{"compound": "ordered Cu2Si0.5Ge0.5Te3", "space_group": "#8", "system": "-2.4% (100) biaxial strain, out-of-plane dimension fixed", "method": "MACE-MPA-0 (machine-learned potential)", "total energy per atom referenced to zero strain [meV/atom]": 11.27, "mean in-plane stress σ_∥ (positive = tensile) [GPa]": -2.909}
{"compound": "ordered In0.5Al0.5P0.25As0.75", "space_group": "#35", "system": "(001)-plane biaxial strain: +1.5%", "method": "r2SCAN meta-GGA", "total energy per atom referenced to zero strain [meV/atom]": 3.446, "mean in-plane stress σ_∥ (positive = tensile) [GPa]": 1.469}
{"compound": "Pb5S2SeTe2", "space_group": "I4mm", "system": "+1.6% biaxial strain in the (110) plane", "method": "GGA-PBEsol", "total energy per atom referenced to zero strain [meV/atom]": 4.515, "mean in-plane stress σ_∥ (positive = tensile) [GPa]": 1.486}
{"compound": "CaAuSb", "space_group": "P63mc", "system": "+2.4% biaxial strain in the (10-10) plane, other dimensions held", "method": "r2SCAN-L", "total energy per atom referenced to zero strain [meV/atom]": 8.352, "mean in-plane stress σ_∥ (positive = tensile) [GPa]": 2.345}
{"compound": "B2 PdMn", "space_group": "#221", "system": "(001)-plane biaxial strain: -2.4%", "method": "WC", "remark": "not the ground state; doubtful", "total energy per atom referenced to zero strain [meV/atom]": -2.842}
{"compound": "BiScS3", "space_group": "#161", "system": "+2% (0001) biaxial strain, out-of-plane dimension fixed", "method": "GGA-PBEsol", "total energy per atom referenced to zero strain [meV/atom]": 8.582, "mean in-plane stress σ_∥ (positive = tensile) [GPa]": 2.889}
{"compound": "GaBPAs", "space_group": "#160", "system": "+2.4% (0001) biaxial strain, out-of-plane dimension fixed", "method": "optB88-vdW", "total energy per atom referenced to zero strain [meV/atom]": 13.43, "mean in-plane stress σ_∥ (positive = tensile) [GPa]": 4.760}
{"compound": "ZnNaCs2F6", "space_group": "#225", "system": "+1% (111) biaxial strain, out-of-plane dimension fixed", "method": "r2SCAN+SOC", "total energy per atom referenced to zero strain [meV/atom]": 1.035, "mean in-plane stress σ_∥ (positive = tensile) [GPa]": 0.951}